First-principles data

compound; case; method; remark; result
amorphous Al₂O₃ surface bearing 7.2 OH groups per nm²; "reaction O-H* + Hf(NMe2)4 → O-Hf(NMe2)3* + HNMe2 (Hf(NMe2)4 = tetrakis(dimethylamido)hafnium) at a full inhibitor layer of ethanol (bound by EtOH + OH* → C2H5O* + H2O; 5.4 per nm²), 1.11 nm² cell"; ωB97M-V//r2SCAN+rVV10; "not checked against measurements; a surface atom is drawn up, over an unknown barrier; from a constrained structure, not a true saddle; one patch of a glass that a learned potential made; the slab has a lower form; the top may be a constrained point on the way into the layer"; saddle-point energy relative to the isolated reactants 0.28 eV
methylated amorphous SiO₂ as a model for SiOCH, with 2.8 Si–CH₃ nm⁻² and 1.4 OH nm⁻²; "reaction O-[C4H12NSi]* + Ru(EtCp)2 → O-Ru(EtCp)* + [C4H12NSi]EtCp (Ru(EtCp)2 = bis(ethylcyclopentadienyl)ruthenium) at a full inhibitor layer of bis(dimethylamino)dimethylsilane (bound by SiMe2(NMe2)2 + H* → SiC4H12N* + C2H7N; 0.7 per nm²), 1.45 nm² cell"; ωB97M-V//r2SCAN+rVV10; "not checked against measurements; a higher saddle may lie on the way; from a constrained structure, not a true saddle; one patch of a glass that a learned potential made; the slab may have a lower form"; "saddle-point energy relative to the isolated reactants 3.20 eV; activation barrier from the adsorbed state 4.08 eV"
amorphous Si₃N₄, surface groups: 4.3 NH₂/nm² + 4.3 NH/nm²; "reaction N-H* + Ru(tmm)(CO)3 → N-Ru(CO)3(tmm·H)* (Ru(tmm)(CO)3 = tricarbonyl(trimethylenemethane)ruthenium) at a full inhibitor layer of acetylacetone (enol) (bound by Hacac + NH2* → C5H7O2* + NH3; 3.4 per nm²), less one molecule per cell,, 1.16 nm² cell"; ωB97M-V//r2SCAN+rVV10; "not checked against measurements; its edge-sharing tetrahedra may be unusually reactive; one patch of a glass that a learned potential made; the slab has a lower form"; "saddle-point energy relative to the isolated reactants 2.32 eV; activation barrier from the adsorbed state 3.03 eV; ΔE_TS, inhibited minus uninhibited surface, each at its best site 1.77 eV"
Cu (111), bare; "reaction Hf(NMe2)4 → C8H23HfN4* + H* (by C-H scission; Hf(NMe2)4 = tetrakis(dimethylamido)hafnium) at a full inhibitor layer of hexanethiol (bound by HexSH → C6H13S* + ½ H2; 6.1 per nm²), less one molecule per cell,, 1.48 nm² cell"; optB88-vdW//r2SCAN+rVV10; "not checked against measurements; a structure isn't fully relaxed; a surface atom is drawn up, over an unknown barrier; from a constrained structure, not a true saddle; includes a rearrangement of the surface; the inhibitors move aside, over an unknown barrier"; "saddle-point energy relative to the isolated reactants 1.96 eV; activation barrier from the adsorbed state 2.78 eV"
Ru (0001), bare; "reaction Ru(EtCp)2 → C14H17Ru* + H* (by C-H scission; Ru(EtCp)2 = bis(ethylcyclopentadienyl)ruthenium) at a full inhibitor layer of acetic acid (bound by AcOH → C2H3O2* + ½ H2; 7.6 per nm²), 1.57 nm² cell"; rev-vdW-DF2//r2SCAN+rVV10; "not checked against measurements; from a constrained structure, not a true saddle; the inhibitors move aside, over an unknown barrier"; "saddle-point energy relative to the isolated reactants 3.45 eV; activation barrier from the adsorbed state 3.88 eV; ΔE_TS, inhibited minus uninhibited surface, each at its best site 5.29 eV"
bare W(110); "reaction [C9H15N2]* + Hf(NMe2)4 → NMe2* + [C9H15N2]Hf(NMe2)3* (Hf(NMe2)4 = tetrakis(dimethylamido)hafnium) at a full inhibitor layer of 1,3-diisopropylimidazol-2-ylidene (bound by IiPr → C9H15N2* + ½ H2; 1.3 per nm²), 1.48 nm² cell"; optB88-vdW//r2SCAN+rVV10; "not checked against measurements; from a constrained structure, not a true saddle"; "saddle-point energy relative to the isolated reactants 2.10 eV; activation barrier from the adsorbed state 3.34 eV"
amorphous HfO₂ surface bearing 6.7 OH groups per nm²; "reaction Hf(NMe2)4 → HfC8H24N4(H)* (in which the surface's O-H bond parts, with what it took from the surface in brackets; Hf(NMe2)4 = tetrakis(dimethylamido)hafnium) at a full inhibitor layer of ethanol (bound by EtOH + OH* → C2H5O* + H2O; 5.9 per nm²), less one molecule per cell,, 1.19 nm² cell"; ωB97M-V//r2SCAN+rVV10; "not checked against measurements; one patch of a glass that a learned potential made"; "saddle-point energy relative to the isolated reactants -0.17 eV; activation barrier from the adsorbed state 0.80 eV; ΔE_TS, inhibited minus uninhibited surface, each at its best site 2.47 eV"